Calculated properties

When HfNb2Ga2 in P4/mbm is calculated with PET-OMAD-S (machine-learned potential), the elastic constant C44 is 94.14 GPa, the Poisson's ratio (Hill average) is 0.249, the longitudinal speed of sound in a polycrystal is 5.100 km/s, the transverse speed of sound in a polycrystal is 2.949 km/s and the elastic Debye temperature is 378.3 K.
We ran PET-MAD-S 1.6 (machine-learned potential) on Zn₂SnSb₂ in I4cm and found that its elastic constant C44 is 23.12 GPa, its Poisson's ratio (Hill average) is 0.304, its longitudinal speed of sound in a polycrystal is 3.560 km/s, its transverse speed of sound in a polycrystal is 1.889 km/s and its elastic Debye temperature is 213.2 K.